First-principles data

ωB97M-V//ωB97X-D3(BJ) gives the gas-phase dissociative electron attachment e⁻ + InCl2(OEt) → InCl(OEt) + Cl⁻ (remark: not checked against measurements) a thermodynamic threshold energy at 0 K of 0.16 eV. r2SCAN-D4//ωB97X-D3(BJ) predicts that the gas-phase ion-pair formation e⁻ + Ga(GeH3)Cl2 → GaCl2⁻ + GeH3⁺ + e⁻ (remark: not checked against measurements) has a thermodynamic threshold energy at 0 K of 7.92 eV. PBE0-D3(BJ)//ωB97X-D3(BJ) predicts that the gas-phase dissociative electron attachment e⁻ + SiCl3(NEt2) → SiCl2(NEt2)⁻ + Cl (remark: not checked against measurements) has a thermodynamic threshold energy at 0 K of 2.48 eV. B2GP-PLYP-D3(BJ)//ωB97X-D3(BJ) gives the gas-phase dissociative ionization e⁻ + AlMe(NCO) → Al(NCO) + CH3⁺ + 2 e⁻ (remark: not checked against measurements) a thermodynamic threshold energy at 0 K of 11.28 eV. B2GP-PLYP-D3(BJ)//ωB97X-D3(BJ) predicts that the gas-phase dissociative ionization e⁻ + AlMe2(OAc) → AlMe(OAc) + CH3⁺ + 2 e⁻ (remark: not checked against measurements) has a thermodynamic threshold energy at 0 K of 13.41 eV. B2GP-PLYP-D3(BJ)//ωB97X-D3(BJ) gives dissociative ionization of gaseous CuCl(PF$_3$) to CuCl⁺ + PF$_3$ + 2e⁻ by electron impact (remark: not checked against measurements) a thermodynamic threshold energy at 0 K of 11.85 eV. B2GP-PLYP-D3(BJ)//ωB97X-D3(BJ) gives the gas-phase dissociative ionization e⁻ + TiF4(SMe2) → TiF3(SMe2) + F⁺ + 2 e⁻ (remark: not checked against measurements) a thermodynamic threshold energy at 0 K of 22.79 eV. B2GP-PLYP-D3(BJ)//ωB97X-D3(BJ) predicts that Si(CF$_3$)⁻ formation through loss of neutral CF$_3$ in DEA to gaseous Si(CF$_3$)$_2$ (remark: not checked against measurements) has a thermodynamic threshold energy at 0 K of 1.05 eV. CCSD(T)//ωB97X-D3(BJ) gives the electron-induced loss of a singly charged oxygen cation from gas-phase IrOBr leaving neutral IrBr and 2 free electrons (remark: not checked against measurements; a large triples correction; spin-contaminated) a thermodynamic threshold energy at 0 K of 18.85 eV. ωB97M-V//ωB97X-D3(BJ) gives the electron-induced loss of a singly charged hydrogen cation from gas-phase InH$_3$(C$_2$H$_4$) leaving neutral InH$_2$(C$_2$H$_4$) and 2 free electrons (remark: not checked against measurements) a thermodynamic threshold energy at 0 K of 16.49 eV. r2SCAN-D4//ωB97X-D3(BJ) predicts that the gas-phase dissociative electron attachment e⁻ + BMe2(StBu) → BMe(StBu)⁻ + CH3 (remark: not checked against measurements) has a thermodynamic threshold energy at 0 K of 3.51 eV. r2SCAN-D4//ωB97X-D3(BJ) predicts that electron-impact ion-pair formation from gas-phase SeCl(NCO) yielding SeCl⁺ and NCO⁻ (remark: not checked against measurements) has a thermodynamic threshold energy at 0 K of 8.29 eV. CCSD(T)//ωB97X-D3(BJ) predicts that the gas-phase dissociative ionization e⁻ + AlMe(OH)2 → AlMe(OH)⁺ + OH + 2 e⁻ (remark: not checked against measurements) has a thermodynamic threshold energy at 0 K of 12.19 eV. r2SCAN-D4//ωB97X-D3(BJ) gives the gas-phase reaction e + GaH$_2$(NH$_3$) → NH$_3$⁺ + GaH$_2$ + 2e (remark: not checked against measurements) a thermodynamic threshold energy at 0 K of 10.69 eV. r2SCAN-D4//ωB97X-D3(BJ) gives dissociative ionization of gaseous SnCl(NH$_2$) to SnCl⁺ + NH$_2$ + 2e⁻ by electron impact (remark: not checked against measurements) a thermodynamic threshold energy at 0 K of 10.39 eV. B2GP-PLYP-D3(BJ)//ωB97X-D3(BJ) gives the gas-phase DEA channel SeO(OH) + e⁻ → SeO + OH⁻ (remark: not checked against measurements) a thermodynamic threshold energy at 0 K of 0.75 eV. r2SCAN-D4//ωB97X-D3(BJ) gives the gas-phase ion-pair formation e⁻ + ZnH(OiPr) → Zn(OiPr)⁺ + H⁻ + e⁻ (remark: not checked against measurements) a thermodynamic threshold energy at 0 K of 10.77 eV. r2SCAN-D4//ωB97X-D3(BJ) predicts that the gas-phase dissociative electron attachment e⁻ + Al(tBu) → Al⁻ + tBu (remark: not checked against measurements) has a thermodynamic threshold energy at 0 K of 1.56 eV. ωB97M-V//ωB97X-D3(BJ) predicts that the gas-phase ion-pair formation e⁻ + ZnEt(NEt2) → ZnEt⁻ + NEt2⁺ (rearranged) + e⁻ (remark: not checked against measurements) has a thermodynamic threshold energy at 0 K of 7.32 eV. B2GP-PLYP-D3(BJ)//ωB97X-D3(BJ) gives F⁻ formation from gaseous IrHF$_2$ by electron-induced ion-pair dissociation, leaving IrHF⁺ (remark: not checked against measurements) a thermodynamic threshold energy at 0 K of 10.78 eV. B2GP-PLYP-D3(BJ)//ωB97X-D3(BJ) gives the gas-phase reaction e + Zr(SH)$_4$ → SH⁺ + Zr(SH)$_3$ + 2e (remark: not checked against measurements) a thermodynamic threshold energy at 0 K of 14.21 eV. CCSD(T)//ωB97X-D3(BJ) gives the gas-phase dissociative ionization e⁻ + BCl2I → BCl2⁺ + I + 2 e⁻ (remark: not checked against measurements) a thermodynamic threshold energy at 0 K of 10.70 eV. PBE0-D3(BJ)//ωB97X-D3(BJ) predicts that the gas-phase dissociative electron attachment e⁻ + Si(CF3)F2 → Si(CF3)F⁻ + F (remark: not checked against measurements) has a thermodynamic threshold energy at 0 K of 3.54 eV. CCSD(T)//ωB97X-D3(BJ) gives dissociative electron capture by Pt(O$_2$CH) in the gas phase to form Pt⁻ and O$_2$CH (remark: not checked against measurements) a thermodynamic threshold energy at 0 K of 1.05 eV. B2GP-PLYP-D3(BJ)//ωB97X-D3(BJ) predicts that the Br-loss channel forming MnBr$_2$⁻ in DEA to gaseous MnBr$_3$ (remark: not checked against measurements; spin-contaminated) has a thermodynamic threshold energy at 0 K of -0.40 eV. PBE0-D3(BJ)//ωB97X-D3(BJ) gives the dissociation of an isolated SiHFBr molecule into SiHF and Br⁻ upon capture of a free electron (remark: not checked against measurements) a thermodynamic threshold energy at 0 K of -0.37 eV. PBE0-D3(BJ)//ωB97X-D3(BJ) predicts that the gas-phase electron-impact dissociative ionization e + GaCl$_3$(CO) → GaCl$_2$(CO)⁺ + Cl + 2e (remark: not checked against measurements) has a thermodynamic threshold energy at 0 K of 11.70 eV. r2SCAN-D4//ωB97X-D3(BJ) gives the gas-phase dissociative ionization e⁻ + IrH → Ir⁺ + H + 2 e⁻ (remark: not checked against measurements; includes a large, rough spin-orbit shift; a ground state's spin is unsure) a thermodynamic threshold energy at 0 K of 11.97 eV. PBE0-D3(BJ)//ωB97X-D3(BJ) gives the gas-phase ion-pair formation e⁻ + PhNHMe → C7H8N⁺ (SMILES C[N]c1ccccc1) + H⁻ + e⁻ (parent molecule: N-methylaniline) (remark: not checked against measurements) a thermodynamic threshold energy at 0 K of 10.73 eV. r2SCAN-D4//ωB97X-D3(BJ) gives the gas-phase DEA channel TaO(OH)$_3$ + e⁻ → TaO(OH)$_2$ + OH⁻ (remark: not checked against measurements) a thermodynamic threshold energy at 0 K of 3.83 eV. r2SCAN-D4//ωB97X-D3(BJ) gives the gas-phase ion-pair formation e⁻ + InMe2(NEt2) → InMe(NEt2)⁺ + CH3⁻ + e⁻ (remark: not checked against measurements) a thermodynamic threshold energy at 0 K of 8.25 eV. B2GP-PLYP-D3(BJ)//ωB97X-D3(BJ) predicts that the dissociation of an isolated GaH$_2$I molecule into GaH$_2$ and I⁻ upon capture of a free electron (remark: not checked against measurements) has a thermodynamic threshold energy at 0 K of 0.40 eV.